Simulation summary

We ran HSE06-D3(BJ)//r2SCAN+rVV10 on the reaction AsH3(g) → AsH2* + H* (dissociative adsorption) at two neighbouring atoms of a step's edge (bare Si and bare Si) on otherwise H-covered Si(001)-2×1 with unrebonded SB steps (4.73 nm² cell) (remark: r2SCAN+rVV10 missed its lab check on barriers; a spin crossing wasn't calculated) and found that its ΔE‡ (from the adsorbed state) is 0.07 eV, its TS energy vs. separated reactants is -0.84 eV and its activation energy of the reverse reaction is 1.91 eV.
We ran rev-vdW-DF2//r2SCAN+rVV10 on the etch step (*O)3Si(OH) + HF(g) → (*O)2SiF(OH) + *OH (HF breaking the Si-O back bond, with a neighbouring group of the surface as the proton's relay) on α-cristobalite SiO₂(101) with 4.9 single Si-OH groups per nm² (1.63 nm^2 surface supercell) (remark: r2SCAN+rVV10 missed its lab check on barriers; a lower path may exist) and found that its barrier height measured from the adsorbed state is 2.08 eV, its ETS relative to the separated reactants is 1.43 eV and its activation energy of the reverse reaction is 1.13 eV.